DFT results

DFT-HSE06 gives a W dopant on a Hf site adjacent to a Si dopant on a Hf site in monoclinic hafnium dioxide (space group P2$_{1}$/c) (charge 0, spin 1, about C1 symmetry, nucleus: W with 7 O at 2.03 to 2.36 Å, part of the defect and with the most spin) (remark: transition-metal guests' couplings missed their lab check; much of the isotropic part may be the PAW potential's error; the PAW potential made test molecules' isotropic parts too large; the orbital term is left out, and may be large; the isotropic part lacks core polarization; in a test radical the isotropic part was over 25% off the all-electron value) a tungsten-183 principal hyperfine parameter of least magnitude of -124 MHz, a tungsten-183 principal hyperfine parameter (middle by magnitude) of -154 MHz and a tungsten-183 hyperfine interaction tensor eigenvalue of greatest magnitude of -170 MHz.
DFT-HSE06 gives interstitial O adjacent to a W dopant on a Hf site in ordered Hf$_{0.5}$Zr$_{0.5}$O$_{2}$ (space group Pc) (polar orthorhombic phase, Hf and Zr in alternate (001) planes, charge -1, spin 1/2, about C1 symmetry, nucleus: W with 7 O at 1.85 to 2.24 Å, part of the defect and with the most spin) (remark: transition-metal guests' couplings missed their lab check; much of the isotropic part may be the PAW potential's error; the PAW potential made test molecules' isotropic parts too large; the orbital term is left out, and may be large; the isotropic part lacks core polarization; in a test radical the isotropic part was over 25% off the all-electron value) a tungsten-183 principal hyperfine parameter of least magnitude of -125 MHz, a tungsten-183 principal hyperfine parameter (middle by magnitude) of -145 MHz and a tungsten-183 hyperfine interaction tensor eigenvalue of greatest magnitude of -238 MHz.